At the r²SCAN level, the (110) MnGa4 surface (Im-3m, no. 229) shows a r2SCAN-calculated energy of nondissociative adsorption of NH3 of -0.53 eV. At the r²SCAN level, the (10-14) ordered Hf0.5Zr0.5C surface (R-3m, no. 166) shows a r2SCAN-calculated energy of nondissociative adsorption of NH3 of -0.84 eV. According to r²SCAN, the (010) surface of KBa2O (Cmme) has a r2SCAN-calculated energy of nondissociative adsorption of NH3 of -0.52 eV. According to r²SCAN, the (111) TiZnAl2 surface (P4/mmm, no. 123) has a r2SCAN-calculated energy of nondissociative adsorption of NH3 of -0.76 eV.